Simulation summary

Within HSE06+D3(BJ), Sr2P [R-3m] is found to have a density of states within about 0.4 eV of the Fermi level of 0.415 states/eV per atom. Within GAM, Ti6Nb2Pd3Pt [I4mm] is found to have a density of states within about 0.4 eV of the Fermi level of 1.381 states/eV per atom. Cs4CdHgBr2 [Amm2] was studied in DFT (PBEsol), where its density of states within about 0.4 eV of the Fermi level equals 0.407 states/eV per atom, its shear modulus (Hill average) equals 3.88 GPa, its Young's modulus (Hill average) equals 10.05 GPa, its highest zone-centre vibration of the computed cell equals 108.1 cm⁻¹, its energy of mixing from Cs2HgBr and Cs2CdBr in the Cmcm structure equals -2.076 meV/atom and its Poisson's ratio (Hill average) equals 0.294. W2Zr2S7Se [P3m1] (lattice parameters set to W2Mo2S7Se values) was studied in HSE06+D3(BJ), where its density of states within about 0.4 eV of the Fermi level equals 0.245 states/eV per atom. Within DFT (PBEsol), FeIr3 [P4/mmm] ((110) biaxial strain, ε∥ = +3.6%, ε⊥ = 0) is found to have a density of states within about 0.4 eV of the Fermi level of 1.144 states/eV per atom, a highest zone-centre vibration of the computed cell of 196.8 cm⁻¹, a largest spin moment on one atom of 2.708 μB, an energy relative to the unstrained cell of 74.65 meV/atom and a mean in-plane stress, positive in tension of 22.53 GPa. Within r²SCAN+SOC, Ga4Al2N4SbP [Cm] (+3% biaxial strain in the (100) plane, other dimensions held) is found to have a density of states within about 0.4 eV of the Fermi level of 0.081 states/eV per atom, an energy relative to the unstrained cell of 25.50 meV/atom and a mean in-plane stress, positive in tension of 8.670 GPa. CrCo3 [Pm-3m] was studied in r2SCAN meta-GGA, where its density of states within about 0.4 eV of the Fermi level equals 0.925 states/eV per atom, its spin polarisation near the Fermi level equals -15.18 %, its highest zone-centre vibration of the computed cell equals 316.4 cm⁻¹ and its largest spin moment on one atom equals 3.034 μB. Cr3WSb8 [P422] was studied in PBEsol+SOC, where its density of states within about 0.4 eV of the Fermi level equals 0.657 states/eV per atom, its largest spin moment on one atom equals 3.202 μB and its largest orbital moment on one atom, in size equals 0.039 μB.